With r²SCAN, we obtain for a solid solution of boron in platinum at a temperature of 550 K a segregation energy at the most favorable site of -1.16 eV and an excess volume per solute atom of 9.26 Å^3.
Calculations on orthorhombic Ba$_{3}$O [#67] with r²SCAN yield a mass of Al taken up in step 1 relative to initial sample mass of 1.6 %.
With r²SCAN+rVV10 with HSE06 band edges, we obtain for P42/mnm RuO2(101) on P42/mnm GeO2(101) (remark: this method failed a lab check: a barrier's change between two metals on one substrate) an electron Schottky barrier of 1.82 eV and a hole Schottky barrier of 1.93 eV.
With r²SCAN+rVV10, we obtain for Fd-3m LiZn(111) on C2/m NbTe2(20-1) a work per unit area to separate the interface into two free surfaces of 0.914 J m⁻², a minimum distance across the interface d$_{min}$ of 2.64 Å and a junction contact potential of -2.08 eV.
With r²SCAN+rVV10 with HSE06 band edges, we obtain for P2/c InNbO4(010) on Pa-3 MgTe2(100) a valence-band edge of InNbO$_{4}$ above that of MgTe$_{2}$ of -2.95 eV and a conduction-band edge of InNbO$_{4}$ above that of MgTe$_{2}$ of 0.179 eV.
With r²SCAN+rVV10, we obtain for Bi$_{2}$Te$_{3}$ (0001) (R$\bar{3}$m) on a TiS$_{2}$ (0001) (P$\bar{3}$m1) substrate a work per unit area to separate the interface into two free surfaces of 0.263 J m⁻², a minimum distance across the interface d$_{min}$ of 3.42 Å and a potential step due to the interface dipole of -0.642 eV.
With HSE06 + SOC, we obtain for Ge/Hg$_{0.125}$Zn$_{0.875}$S$_{0.0625}$Se$_{0.9375}$ on Ge(110) a valence-band edge of Ge above that of Hg$_{0.125}$Zn$_{0.875}$S$_{0.0625}$Se$_{0.9375}$ of 1.29 eV, a calculated bandgap of Ge of 0.716 eV and a calculated bandgap of Hg$_{0.125}$Zn$_{0.875}$S$_{0.0625}$Se$_{0.9375}$ of 1.88 eV.
Calculations on a LaSF (001) (P4/nmm)/GaAs (100) (F$\bar{4}$3m) stack with r²SCAN+rVV10 with HSE06 band edges yield a valence-band edge of LaSF above that of GaAs of -2.47 eV and a conduction-band edge of LaSF above that of GaAs of -1.42 eV.